First-principles data

| formula | symmetry | case | functional | result |
|---|---|---|---|---|
| Cu₂Na | Fd3̄m | - | PET-MAD-S 1.6 (machine-learned potential) | lowest optical phonon at the zone centre (negative if imaginary) 132.5 cm⁻¹ |
| CCdN₂ | R3̄m | +1.2% shear deformation between [112̄0] and [11̄00] | DFT-PBEsol | lowest optical phonon at the zone centre (negative if imaginary) 190.8 cm⁻¹; mean electronic relative permittivity 4.564; long-wavelength refractive index (mean over directions) 2.136 |